At the DFT (r2SCAN) level, Ta segregated at the fcc Rh Σ5 (210)[001] symmetric tilt GB (replacing Rh, 6.19 solute atoms per nm²) shows a shortest Ta–Rh interatomic distance of 2.60 angstrom, a Bader partial charge on the Ta solute of 1.59 e and a segregation-induced normal expansion of the grain boundary, relative to the undecorated boundary of 0.11 angstrom.